| compound | symmetry | functional | calculated minimum vertical band gap [eV] |
|---|---|---|---|
| monoclinic AlGa2InO6 | Cm | DFT-PBE | 1.892 |